Q: What does GGA-PBE give for ilmenite NaBiO3 (space group R-3) (at 1.5 GPa)?
A: The relative volume change is -2.699 %.

Q: What does GGA-PBE give for K5NBr2 (space group No. 123) (at 1 GPa)?
A: The relative volume change is -7.076 %.

Q: What does GGA-PBE give for SnAu2InAg (space group No. 156) (at 6 GPa)?
A: The relative volume change is -7.144 %.

Task: estimate the GGA-PBE result for BaNa4N2 (space group No. 141) (at 6 GPa).
Answer: relative volume change -13.17 %

Task: estimate the GGA-PBE result for LuTaO4 (lutetium tantalate) (space group No. 115) (at 6 GPa).
Answer: relative volume change -3.160 %

Q: What does GGA-PBEsol give for TiS2 (titanium disulfide) (space group No. 122) (at 0.5 GPa)?
A: The relative volume change is -3.363 %.

Q: What does GGA-PBEsol give for In2GaAlSe6 (space group P-6m2) (at 0.5 GPa)?
A: The relative volume change is -0.740 %.

Q: What does GGA-PBE give for NaAu2ClBr2 (space group No. 156) (at 0.5 GPa)?
A: The relative volume change is -1.785 %.

Task: estimate the GGA-PBEsol result for Pb3Ge2Se5 (space group No. 166) (at 2 GPa).
Answer: relative volume change -3.191 %

Task: estimate the r²SCAN result for SrAl2Si2 (space group P-3m1) (at 1.5 GPa).
Answer: relative volume change -2.222 %

Q: What does GGA-PBEsol give for LaBiAl2O6 (space group P42/mcm) (at 4 GPa)?
A: The relative volume change is -1.921 %.

Task: estimate the r²SCAN result for SnSi2CGe2 (space group No. 156) (at 5 GPa).
Answer: relative volume change -5.073 %